First-principles data

According to transition-state theory on optB88-vdW//r2SCAN+rVV10, the reaction Mo(NtBu)2(NMe2)2 → Mo(NtBu)2(NMe2)* + NMe2* (Mo(NtBu)2(NMe2)2 = bis(tert-butylimido)bis(dimethylamido)molybdenum) at a full inhibitor layer of butanal (bound by butanal → C4H7O* + ½ H2; 5.9 per nm²), less one molecule per cell, on bare Mo(110) (1.54 nm² cell, gas at 10 Pa) (remark: not checked against measurements; a structure isn't fully relaxed; from a constrained structure, not a true saddle; with estimated vibrations) has a Arrhenius activation energy of the reaction from the adsorbed state (250 °C) of 4.95 eV, a log10 of the rate constant of the reaction from the adsorbed state in s⁻¹ (250 °C) of -39.2 and a log10 of the reaction probability per collision (250 °C) of -50.2.